Simulation summary

Formula	Symmetry	Case	Theory	Remark	Result
beta-Ga2O3	C2/m	Si on Ga's site next to a vacancy of Ga, in the lowest form on its migration path	HSE06	depends on the cell's size; a rival form or path lies close; not checked against measurements	trace of the relaxation volume tensor for q = -2, EF at the VBM -4.4 Å³; relaxation volume of the defect with charge -2, electron chemical potential at the CBM -19.2 Å³
4H-SiC	P63mc	interstitial B, in its lowest form at each charge	r2SCAN	not checked against measurements	trace of the relaxation volume tensor for q = +1, EF at the VBM 2.9 Å³; relaxation volume of the defect with charge +1, electron chemical potential at the CBM 3.3 Å³; biaxial strain coefficient of the formation energy ((001) plane, tensile strain positive) in charge state +1, Fermi energy at the valence-band maximum -14 meV/%; strain coefficient of the formation energy for uniaxial stress along [100], tension positive, charge state q = +1, EF = VBM -6 meV/%
HfO2	Pca21	Al on Hf's site next to a vacancy of O, in its lowest form at each charge	r2SCAN	not checked against measurements	relaxation volume in charge state 0 -7.1 Å³
Si	-	substitutional gallium atom complexed with a substitutional gallium atom, lowest-energy structure taken separately for each charge	r2SCAN	the pair may not be bound	trace of the relaxation volume tensor for q = -2, EF at the VBM 5.4 Å³; relaxation volume of the defect with charge -2, electron chemical potential at the CBM 11.0 Å³; biaxial strain coefficient of the formation energy ((001) plane, tensile strain positive) in charge state -2, Fermi energy at the valence-band maximum -41 meV/%; strain sensitivity of the defect formation energy under [110] uniaxial tensile stress, signed minimum over orientations (q = -2, Fermi level at VBM) -20 meV/%; max ∂E_form/∂ε for [110] uniaxial stress, tension positive, maximum taken over orientations, charge state q = -2, εF = VBM -18 meV/%
ZrHfO4	Pc, no. 7	hafnium-site aluminum complexed with oxygen-site carbon, chemically ordered alloy, most stable configuration at every charge state	DD-r²SCAN	not checked against measurements	trace of the relaxation volume tensor for q = +3, EF at the VBM 4.2 Å³; relaxation volume of the defect with charge +3, electron chemical potential at the CBM 10.7 Å³; biaxial strain coefficient of the formation energy ((001) plane, tensile strain positive) in charge state +3, Fermi energy at the valence-band maximum -121 meV/%; strain coefficient of the formation energy for uniaxial stress along [100], tension positive, charge state q = +3, EF = VBM -79 meV/%
c-In2O3	-	indium-site iridium, lowest-energy structure taken separately for each charge	DD-r²SCAN	not checked against measurements	trace of the relaxation volume tensor for q = +1, EF at the VBM -5.3 Å³; relaxation volume of the defect with charge +1, electron chemical potential at the CBM 0.4 Å³
TiSi2	Fddd, no. 70	nitrogen displaced off-center from the silicon lattice site, a < b < c axis setting	r2SCAN	-	ΔV_rel, 192-site supercell 2.3 Å³; nearest defect atom–Si distance 1.79 Å; distance of the N defect atom from the centre of its site 1.20 Å; Bader charge of the N defect atom -1.81 e
wurtzite GaN	P63mc	interstitial Ir, in its lowest form at each charge	HSE06	not checked against measurements	trace of the relaxation volume tensor for q = +1, EF at the VBM 22.2 Å³; relaxation volume of the defect with charge +1, electron chemical potential at the CBM 28.3 Å³; biaxial strain coefficient of the formation energy ((001) plane, tensile strain positive) in charge state +1, Fermi energy at the valence-band maximum -371 meV/%; strain sensitivity of the defect formation energy under [100] uniaxial tensile stress, signed minimum over orientations (q = +1, Fermi level at VBM) -127 meV/%; max ∂E_form/∂ε for [100] uniaxial stress, tension positive, maximum taken over orientations, charge state q = +1, εF = VBM -124 meV/%
C-type Sc2O3	-	scandium-site aluminum, lowest-energy structure taken separately for each charge	DD-r²SCAN	not checked against measurements	trace of the relaxation volume tensor for q = -1, EF at the VBM -5.6 Å³; relaxation volume of the defect with charge -1, electron chemical potential at the CBM -6.9 Å³
theta-Al2O3	-	oxygen-site fluorine complexed with interstitial hydrogen, lowest-energy structure taken separately for each charge	DD-r²SCAN	the pair may not be bound; not checked against measurements	trace of the relaxation volume tensor for q = +2, EF at the VBM 4.4 Å³; relaxation volume of the defect with charge +2, electron chemical potential at the CBM 18.9 Å³; biaxial strain coefficient of the formation energy ((001) plane, tensile strain positive) in charge state +2, Fermi energy at the valence-band maximum -115 meV/%; strain coefficient of the formation energy for uniaxial stress along [100], tension positive, charge state q = +2, EF = VBM -27 meV/%
ZnGaInO4	P2/m, no. 10	gallium-site rhodium, ordered cation arrangement, most stable geometry at each charge q	HSE06	not checked against measurements	trace of the relaxation volume tensor for q = +2, EF at the VBM 8.4 Å³; relaxation volume of the defect with charge +2, electron chemical potential at the CBM 15.8 Å³; biaxial strain coefficient of the formation energy ((001) plane, tensile strain positive) in charge state +2, Fermi energy at the valence-band maximum 25 meV/%; strain coefficient of the formation energy for uniaxial stress along [100], tension positive, charge state q = +2, EF = VBM -14 meV/%
AlN	-	interstitial hydrogen complexed with a nitrogen self-interstitial, lowest-energy structure taken separately for each charge	r2SCAN	not checked against measurements	trace of the relaxation volume tensor for q = +1, EF at the VBM 13.2 Å³; relaxation volume of the defect with charge +1, electron chemical potential at the CBM 20.0 Å³; biaxial strain coefficient of the formation energy ((001) plane, tensile strain positive) in charge state +1, Fermi energy at the valence-band maximum -173 meV/%; strain sensitivity of the defect formation energy under [100] uniaxial tensile stress, signed minimum over orientations (q = +1, Fermi level at VBM) -97 meV/%; max ∂E_form/∂ε for [100] uniaxial stress, tension positive, maximum taken over orientations, charge state q = +1, εF = VBM -4 meV/%
cubic diamond (C)	-	interstitial beryllium, in the lowest-energy configuration along its migration path	PBEsol	the same calculation in r2SCAN missed its lab check	trace of the relaxation volume tensor for q = +2, EF at the VBM 6.3 Å³; relaxation volume of the defect with charge +2, electron chemical potential at the CBM 7.9 Å³
β-Si3N4	-	silicon-site phosphorus complexed with interstitial hydrogen, lowest-energy structure taken separately for each charge	DD-r²SCAN	not checked against measurements	trace of the relaxation volume tensor for q = -2, EF at the VBM 6.7 Å³; relaxation volume of the defect with charge -2, electron chemical potential at the CBM 2.2 Å³; biaxial strain coefficient of the formation energy ((001) plane, tensile strain positive) in charge state -2, Fermi energy at the valence-band maximum -139 meV/%; strain sensitivity of the defect formation energy under [100] uniaxial tensile stress, signed minimum over orientations (q = -2, Fermi level at VBM) -80 meV/%; max ∂E_form/∂ε for [100] uniaxial stress, tension positive, maximum taken over orientations, charge state q = -2, εF = VBM 23 meV/%
CaF2-type CoSi2	-	cobalt-site copper complexed with the cobalt vacancy, in the lowest-energy configuration along its migration path	PBEsol	a rival form or path lies close; not checked against measurements	trace of the relaxation volume tensor -1.4 Å³
InP	F-43m, no. 216	Sc_In at the (111) CTB, ortho-twin, in the 0 charge state	r²SCAN (VASP)	-	V_rel (far from the fault) 0.0 Å³
AlNi3	Pm-3m, no. 221	one H atom captured by the Al monovacancy, H coordinated to 5 Ni, one Ni atom shifted from its own site onto the Al sublattice	r2SCAN	run without spin, though r2SCAN would give the crystal moments; rough, from a coarse k-mesh	trace of the relaxation volume tensor -2.7 Å³
monoclinic ZrO2	P21/c	interstitial Pd, in the lowest form on its migration path	r2SCAN	not checked against measurements	relaxation volume in charge state 0 9.9 Å³
zinc-blende GaP	F-43m	interstitial Ga, in its lowest form at each charge	r2SCAN	not checked against measurements	trace of the relaxation volume tensor for q = +2, EF at the VBM 22.4 Å³; relaxation volume of the defect with charge +2, electron chemical potential at the CBM 16.3 Å³; biaxial strain coefficient of the formation energy ((001) plane, tensile strain positive) in charge state +2, Fermi energy at the valence-band maximum -141 meV/%; strain coefficient of the formation energy for uniaxial stress along [110], tension positive, charge state q = +2, EF = VBM -69 meV/%
alpha-Ta	-	substitutional copper atom complexed with a single vacancy, in the lowest-energy configuration along its migration path	PBEsol	this method missed its lab check	trace of the relaxation volume tensor -13.7 Å³
MgO	-	magnesium-site boron complexed with the magnesium vacancy, lowest-energy structure taken separately for each charge	HSEsol	not checked against measurements	trace of the relaxation volume tensor for q = -1, EF at the VBM 1.4 Å³; relaxation volume of the defect with charge -1, electron chemical potential at the CBM -8.7 Å³; lower bound over defect orientations of the formation energy change per unit tensile biaxial strain in the (001) plane, charge -1, Fermi level at VBM -44 meV/%; largest (most positive) strain derivative of the formation energy among defect orientations, (001) biaxial tension, charge state -1, Fermi level at the valence band maximum 23 meV/%; strain sensitivity of the defect formation energy under [110] uniaxial tensile stress, signed minimum over orientations (q = -1, Fermi level at VBM) -47 meV/%; max ∂E_form/∂ε for [110] uniaxial stress, tension positive, maximum taken over orientations, charge state q = -1, εF = VBM 46 meV/%
Nb	-	single vacancy	r2SCAN	the same calculation in PBEsol missed its lab check	trace of the relaxation volume tensor -8.2 Å³; biaxial strain coefficient of the formation energy, (110) plane, tensile strain positive 41 meV/%; strain derivative of the defect formation energy under uniaxial tension along [100] 27 meV/%
quartz (SiO2)	P3_221, no. 154	interstitial zirconium, in the lowest-energy configuration along its migration path	PBEsol	not checked against measurements	trace of the relaxation volume tensor for q = +2, EF at the VBM 10.0 Å³; relaxation volume of the defect with charge +2, electron chemical potential at the CBM 35.0 Å³
Au	Fm-3m	Sc on Au's site	PBEsol	this method missed its lab check	trace of the relaxation volume tensor 1.7 Å³; biaxial strain coefficient of the formation energy, (111) plane, tensile strain positive -12 meV/%; strain derivative of the defect formation energy under uniaxial tension along [100] -1 meV/%
CoSi	P2_13, no. 198	cobalt-site germanium	r2SCAN	-	ΔV_rel, 216-site supercell 8.2 Å³; nearest defect atom–Si distance 2.48 Å; distance of the Ge defect atom from the centre of its site 0.08 Å; Bader charge of the Ge defect atom 0.02 e
ZnO	-	interstitial nitrogen, lowest-energy structure taken separately for each charge	HSE06	not checked against measurements	relaxation volume in charge state 0 12.1 Å³; biaxial strain coefficient of the formation energy, (001) plane, tensile strain positive, charge state q = 0 -130 meV/%; minimum ∂E_form/∂ε over orientations, uniaxial tension along [100] with lateral relaxation, charge state 0 -48 meV/%; rate of change of the formation energy with uniaxial-stress tensile strain along [100], q = 0, highest value over orientations -14 meV/%
Ge	-	substitutional arsenic atom, lowest-energy structure taken separately for each charge	r2SCAN	-	trace of the relaxation volume tensor for q = +1, EF at the VBM 2.8 Å³; relaxation volume of the defect with charge +1, electron chemical potential at the CBM 10.3 Å³; biaxial strain coefficient of the formation energy ((001) plane, tensile strain positive) in charge state +1, Fermi energy at the valence-band maximum -16 meV/%; strain coefficient of the formation energy for uniaxial stress along [110], tension positive, charge state q = +1, EF = VBM -8 meV/%
rhombohedral AlLaO3	R-3c, no. 167	oxygen-site nitrogen, lowest-energy structure taken separately for each charge	DD-r²SCAN	rough, as the host's stress is far from linear; not checked against measurements	trace of the relaxation volume tensor for q = -1, EF at the VBM 3.0 Å³; relaxation volume of the defect with charge -1, electron chemical potential at the CBM 4.3 Å³; biaxial strain coefficient of the formation energy ((001) plane, tensile strain positive) in charge state -1, Fermi energy at the valence-band maximum -51 meV/%; strain sensitivity of the defect formation energy under [100] uniaxial tensile stress, signed minimum over orientations (q = -1, Fermi level at VBM) -32 meV/%; max ∂E_form/∂ε for [100] uniaxial stress, tension positive, maximum taken over orientations, charge state q = -1, εF = VBM 29 meV/%
Ag	-	substitutional zirconium atom	r2SCAN	the same calculation in PBEsol missed its lab check	trace of the relaxation volume tensor 4.6 Å³; biaxial strain coefficient of the formation energy, (111) plane, tensile strain positive -32 meV/%; strain derivative of the defect formation energy under uniaxial tension along [100] -4 meV/%
NiSi2	Fm-3m, no. 225	silicon-site cobalt	r2SCAN	the real crystal may never be dilute in its defects; its electronic state is unsure	ΔV_rel, 192-site supercell -8.3 Å³; nearest defect atom–Si distance 2.49 Å; Bader charge of the Co defect atom -0.09 e
ZnSe	F-43m	Se vacancy at the intrinsic stacking fault on (111), charge 0	r2SCAN	-	V_rel (far from the fault) -14.4 Å³